Calculated properties

- Al(CH3CH(CH2)CH3)2(N(CH3)2) adsorbed on Al-terminated D023-ZrAl3(110): detailed balance with unit sticking on r2SCAN+rVV10//rev-vdW-DF2 (remark: the same calculation in rev-vdW-DF2 missed its lab check on binding energies; some starts fell apart, so it may be short-lived) base-10 logarithm of the desorption rate constant in s⁻¹ at 200 °C -2.6, base-10 logarithm of the desorption rate constant in s⁻¹ at 300 °C 1.2, base-10 logarithm of the desorption rate constant in s⁻¹ at 400 °C 3.9
- NO adsorbed on Ir(100): detailed balance with unit sticking on RPBE//rev-vdW-DF2 (remark: the same calculation in rev-vdW-DF2 missed its lab check on binding energies) base-10 logarithm of the desorption rate constant in s⁻¹ at 200 °C -4.0, base-10 logarithm of the desorption rate constant in s⁻¹ at 300 °C -0.5, base-10 logarithm of the desorption rate constant in s⁻¹ at 400 °C 2.0
- Hacac adsorbed on Al/Ru-terminated RuAl(110), Hacac: acetylacetone (enol): detailed balance with unit sticking on r2SCAN+rVV10//rev-vdW-DF2 (remark: the same calculation in rev-vdW-DF2 missed its lab check on binding energies; the slab's lower magnetic state isn't used) base-10 logarithm of the desorption rate constant in s⁻¹ at 200 °C -1.3, base-10 logarithm of the desorption rate constant in s⁻¹ at 300 °C 2.4, base-10 logarithm of the desorption rate constant in s⁻¹ at 400 °C 4.9
- Al(N(CH3)2)3 adsorbed on Al/Cu-terminated θ-CuAl2(101): detailed balance with unit sticking on optB88-vdW//rev-vdW-DF2 (remark: the same calculation in rev-vdW-DF2 missed its lab check on binding energies) base-10 logarithm of the desorption rate constant in s⁻¹ at 200 °C -7.0, base-10 logarithm of the desorption rate constant in s⁻¹ at 300 °C -2.5, base-10 logarithm of the desorption rate constant in s⁻¹ at 400 °C 0.6
- Al(N(CH3)2)2(dmap) adsorbed on Al/Cu-terminated η2-CuAl(001) (axes b < c < a), dmap: 1-dimethylamino-2-propoxide: detailed balance with unit sticking on optB88-vdW//rev-vdW-DF2 (remark: the same calculation in rev-vdW-DF2 missed its lab check on binding energies) base-10 logarithm of the desorption rate constant in s⁻¹ at 200 °C -13.5, base-10 logarithm of the desorption rate constant in s⁻¹ at 300 °C -7.4, base-10 logarithm of the desorption rate constant in s⁻¹ at 400 °C -3.1
- C$_{2}$H$_{6}$ adsorbate on Rh(100): detailed balance with unit sticking on rev-vdW-DF2 (remark: this method missed its lab check on binding energies) base-10 logarithm of the desorption rate constant in s⁻¹ at 200 °C 11.1, base-10 logarithm of the desorption rate constant in s⁻¹ at 300 °C 11.5, base-10 logarithm of the desorption rate constant in s⁻¹ at 400 °C 11.8
- SiBr$_{3}$CH$_{3}$* on Si-terminated HfSi(210) (cell axes b < c < a): detailed balance with unit sticking on r2SCAN+rVV10//rev-vdW-DF2 (remark: the same calculation in rev-vdW-DF2 missed its lab check on binding energies) base-10 logarithm of the desorption rate constant in s⁻¹ at 200 °C 7.7, base-10 logarithm of the desorption rate constant in s⁻¹ at 300 °C 9.2, base-10 logarithm of the desorption rate constant in s⁻¹ at 400 °C 10.2
- NiCp(NO) adsorbed on Al-terminated Ni2Al3(10-11): detailed balance with unit sticking on r2SCAN+rVV10//rev-vdW-DF2 (remark: the same calculation in rev-vdW-DF2 missed its lab check on binding energies; some starts fell apart, so it may be short-lived) base-10 logarithm of the desorption rate constant in s⁻¹ at 200 °C -20.9, base-10 logarithm of the desorption rate constant in s⁻¹ at 300 °C -14.2, base-10 logarithm of the desorption rate constant in s⁻¹ at 400 °C -9.6
- [CH3][N]1[SiH]2[N]([CH3])[C]12[CH3] adsorbed on Ni/Si-terminated NiSi(010) (axes b < a < c): detailed balance with unit sticking on RPBE//rev-vdW-DF2 (remark: the same calculation in rev-vdW-DF2 missed its lab check on binding energies; a pose with a barely broken bond is lower; some starts fell apart, so it may be short-lived) base-10 logarithm of the desorption rate constant in s⁻¹ at 200 °C 5.7, base-10 logarithm of the desorption rate constant in s⁻¹ at 300 °C 8.5, base-10 logarithm of the desorption rate constant in s⁻¹ at 400 °C 10.3
- ZrF$_{3}$ adsorbed on silicon-terminated ZrSi$_{2}$(021) (lattice axes c < a < b): detailed balance with unit sticking on rev-vdW-DF2 (remark: this method missed its lab check on binding energies) base-10 logarithm of the desorption rate constant in s⁻¹ at 200 °C -13.5, base-10 logarithm of the desorption rate constant in s⁻¹ at 300 °C -8.1, base-10 logarithm of the desorption rate constant in s⁻¹ at 400 °C -4.3
- Ni(Me-amd)2 adsorbed on Al-terminated NiAl(100), Me-amd: N,N'-dimethylacetamidinate: detailed balance with unit sticking on RPBE//rev-vdW-DF2 (remark: the same calculation in rev-vdW-DF2 missed its lab check on binding energies; some starts fell apart, so it may be short-lived) base-10 logarithm of the desorption rate constant in s⁻¹ at 200 °C -15.0, base-10 logarithm of the desorption rate constant in s⁻¹ at 300 °C -8.3, base-10 logarithm of the desorption rate constant in s⁻¹ at 400 °C -3.6
- Si2Cl6 adsorbed on Si/Ti-terminated C54-TiSi2(131) (axes a < b < c): detailed balance with unit sticking on rev-vdW-DF2 (remark: this method missed its lab check on binding energies) base-10 logarithm of the desorption rate constant in s⁻¹ at 200 °C 5.4, base-10 logarithm of the desorption rate constant in s⁻¹ at 300 °C 7.4, base-10 logarithm of the desorption rate constant in s⁻¹ at 400 °C 8.7
- Ni(PF3)4 adsorbed on Ni-terminated δ-Ni2Si(100) (axes b < a < c): detailed balance with unit sticking on rev-vdW-DF2 (remark: this method missed its lab check on binding energies; some starts fell apart, so it may be short-lived) base-10 logarithm of the desorption rate constant in s⁻¹ at 200 °C 11.8, base-10 logarithm of the desorption rate constant in s⁻¹ at 300 °C 12.6, base-10 logarithm of the desorption rate constant in s⁻¹ at 400 °C 13.2
- SiH$_{2}$Br$_{2}$ adsorbate on a Sc/Si-terminated ScSi(010) slab (bulk axes c < a < b): detailed balance with unit sticking on rev-vdW-DF2 (remark: this method missed its lab check on binding energies; an adsorbate has partly split; some starts fell apart, so it may be short-lived) base-10 logarithm of the desorption rate constant in s⁻¹ at 200 °C -17.2, base-10 logarithm of the desorption rate constant in s⁻¹ at 300 °C -11.5, base-10 logarithm of the desorption rate constant in s⁻¹ at 400 °C -7.4
- CH$_{3}$F adsorbed on the Si/Ti-terminated Ti$_{5}$Si$_{3}$(0001) surface: detailed balance with unit sticking on rev-vdW-DF2 (remark: this method missed its lab check on binding energies; the program warned about an electronic state) base-10 logarithm of the desorption rate constant in s⁻¹ at 200 °C 9.6, base-10 logarithm of the desorption rate constant in s⁻¹ at 300 °C 10.5, base-10 logarithm of the desorption rate constant in s⁻¹ at 400 °C 11.0
- SiBr3I adsorbed on Si-terminated Mo5Si3(110): detailed balance with unit sticking on r2SCAN+rVV10//rev-vdW-DF2 (remark: the same calculation in rev-vdW-DF2 missed its lab check on binding energies) base-10 logarithm of the desorption rate constant in s⁻¹ at 200 °C 9.6, base-10 logarithm of the desorption rate constant in s⁻¹ at 300 °C 10.8, base-10 logarithm of the desorption rate constant in s⁻¹ at 400 °C 11.6